Calculated properties

## cubic Zr$_3$N$_4$, start: r²SCAN, carriers: electrons
G0W0@r2SCAN, with spin-orbit coupling where it matters, at 300 K results
m*$_{DOS}$ (electrons, G0W0): 0.68 m_e

## PdS$_2$ (R-3m)
G0W0@r2SCAN, with spin-orbit coupling where it matters, at 300 K results
m*$_{DOS}$ (electrons, G0W0): 2.25 m_e

## ordered W$_{0.75}$Mo$_{0.25}$Te$_2$ (P6$_3$/mmc), start: r²SCAN, carriers: electrons
G0W0@r2SCAN, with spin-orbit coupling where it matters, at 300 K results
m*$_{DOS}$ (electrons, G0W0): 1.73 m_e

## NaSc2AsS2 (R3m), start: r²SCAN, carriers: electrons
G0W0@r2SCAN, with spin-orbit coupling where it matters, at 300 K results
m*$_{DOS}$ (electrons, G0W0): 2.04 m_e

## Ga2GeSe (P-4m2)
G0W0@r2SCAN, with spin-orbit coupling where it matters, at 300 K results
m*$_{DOS}$ (electrons, G0W0): 0.11 m_e

## K$_8$Bi$_3$Ta$_5$O$_{24}$ (Pm-3m), start: r²SCAN, carriers: electrons
G0W0@r2SCAN, with spin-orbit coupling where it matters, at 300 K results
m*$_{DOS}$ (electrons, G0W0): 0.44 m_e

## Mg$_3$InAsSe$_3$ (R3m), start: r²SCAN, carriers: electrons
G0W0@r2SCAN, with spin-orbit coupling where it matters, at 300 K results
m*$_{DOS}$ (electrons, G0W0): 0.14 m_e

## TlInSe2 (R3m), start: r²SCAN, carriers: electrons
G0W0@r2SCAN, with spin-orbit coupling where it matters, at 300 K results
m*$_{DOS}$ (electrons, G0W0): 0.77 m_e

## KNbSe$_2$ (P6$_3$/mmc)
G0W0@r2SCAN, with spin-orbit coupling where it matters, at 300 K results
m*$_{DOS}$ (electrons, G0W0): 4.14 m_e

## Na$_2$BiNbO$_6$ (P2$_1$/c), start: r²SCAN, carriers: electrons
G0W0@r2SCAN, with spin-orbit coupling where it matters, at 300 K results
m*$_{DOS}$ (electrons, G0W0): 0.57 m_e

## ZnIn$_2$Ga$_2$As$_4$Te (Cm)
G0W0@r2SCAN, with spin-orbit coupling where it matters, at 300 K results
m*$_{DOS}$ (electrons, G0W0): 0.06 m_e

## Na$_4$ZnP$_2$ (R-3m)
G0W0@r2SCAN, with spin-orbit coupling where it matters, at 300 K results
m*$_{DOS}$ (electrons, G0W0): 0.22 m_e